- SrAgSn3 in I4mm, (110) surface: r2SCAN+rVV10 work function 3.70 eV
- Pd3Te4 in C2/m: r2SCAN+rVV10 enthalpy of formation -0.35 eV/atom
- monoclinic Zr24P8H in No. 3: r2SCAN+rVV10 cell volume per atom 19.1 Å³/atom
- tetragonal Fe2Be in No. 140: r2SCAN meta-GGA magnetization M 1.63 μ_B/atom
- triclinic Pb2Se5 in No. 1: r2SCAN+rVV10 crystal density 6.95 g/cm³, energy relative to competing phases 88 meV per atom, cohesive energy per atom 3.11 eV/atom
- cubic TiW2Re in No. 216: r2SCAN meta-GGA calculated band gap 0.00 eV
- (1 0 0)-oriented zircon thorium germanate surface, atoms: as cut, against: GaAs: band alignment (HSE06, as a correction to r2SCAN) HSE06 CBO vs. GaAs 1.10 eV, HSE06 valence band offset (hole barrier) from GaAs 3.39 eV, lower of the HSE06 electron and hole injection barriers from GaAs 1.10 eV
- trigonal Nd3MgIn2 in No. 164: r2SCAN meta-GGA bulk elastic modulus 51 GPa